| crystal | symmetry | method | remark | formation energy [eV atom⁻¹] |
|---|---|---|---|---|
| Cd2SeTe | P4/mmm | DFT (r2SCAN) | - | -0.49 |
| InGa₃P₄ | R3m, No. 160 | PBEsol+D3(BJ) | doubtful: it includes the strain energy of another functional's geometry | -0.28 |